Simulation summary

Compound & Symmetry & System & Method & Remark & Result & expt. \\
\hline
Li$_5$GeS$_2$ & P$\bar{3}$m1 & point defect v$_{\mathrm{S}}^{0}$ & r²SCAN+rVV10 & - & change of the net moment by a vacancy 0.00 μB & - \\
K2NiF4-type Sr$_2$FeO$_4$ & - & - & r²SCAN & the magnetic order is undecided & net magnetic moment 0.55 μB per atom & - \\
Co$_{10}$Te$_3$ (cobalt telluride) & P6$_3$/mmc & - & r²SCAN & - & net magnetic moment 1.53 μB per atom & - \\
Y$_2$O$_2$Te & I4/mmm & - & r²SCAN & - & density 5.84 g/cm³; energy above competing phases -108 meV/atom; cohesive energy 6.49 eV/atom & - \\
RbNaTiGeO$_5$ & Cmme & - & HSE & - & calculated least direct gap 5.02 eV; calculated band gap with spin-orbit coupling 4.87 eV & - \\
Ni(NO3)2 & P-1 & (001) surface & r²SCAN+U+rVV10 & - & surface energy 0.39 J/m² & - \\
KLiTh$_2$O$_5$ (potassium lithium thorium oxide) & I4/mcm & (001) surface & r²SCAN & - & surface energy 0.78 J/m² & - \\
Bi$_2$CuO$_6$ (bismuth copper oxide) & I4/m & - & r²SCAN & - & formation energy -0.75 eV per atom & - \\
AgHF$_2$ & Pa$\bar{3}$ & - & HSE & - & calculated band gap 3.40 eV & - \\
Gd$_2$O$_5$ (gadolinium oxide) & C2/m & - & r²SCAN+rVV10 & - & formation energy -2.64 eV per atom & - \\
LaAl4 & Imma & (121) surface & r²SCAN & - & adsorption energy of whole N2 in r2SCAN -0.90 eV & - \\
manganese tungstate (MnWO₄) & C2/m & - & r²SCAN+U & - & formation energy -2.19 eV per atom & MnWO4 (monoclinic, P2/c): formation enthalpy = -2.254 eV/atom (298 K) \\